[revTPSS] Ba2HfZrF12 (C222) (remark: doubtful: it includes the strain energy of another functional's geometry): energy of mixing from BaZrF6 and BaHfF6 in the Cmme structure = 0.038 meV/atom